| Formula | Symmetry | Case | Functional | Change of the net moment by a vacancy [μB] |
|---|---|---|---|---|
| AgRbO | No. 139 | neutral O vacancy | r2SCAN meta-GGA | 0.00 |